[r2SCAN+rVV10] Ir7Ga [Fm-3m]: mean atomic volume = 14 Å3/atom